Computed values

Task: estimate the r2SCAN result for Cd2Mn5Te7 (R3m) (remark: not the ground state).
Answer: hole mass (harmonic mean over directions) 0.243 m_e and largest spin moment on one atom 4.645 μB

Q: What does PET-MAD-S 1.6 (machine-learned potential) give for Ca2FP (Pmmn, #59)?
A: The energy of formation is -2.40 eV per atom.

Task: estimate the r2SCAN result for N4Ru2TaZr (P2/m, #10).
Answer: calculated band gap 0.00 eV

Q: What does r2SCAN+D3(BJ) give for AgAuLi2S4Ti (I222, #23)?
A: The calculated band gap is 1.49 eV.